Within DFT (r2SCAN), a Ge vacancy near the interface of SiO2 on relaxed Si0.25Ge0.75(001) (6.1 Å into the Si0.25Ge0.75 from interface 2, at a site bonded to 3 Ge + 1 Si) (remark: one site in one model; a nearby site is lower; a lower state of another sort isn't counted; the same calculation in HSE06 missed its lab check) is found to have an ε(-1/-2) − E_VBM, Si0.25Ge0.75 of 0.38 eV.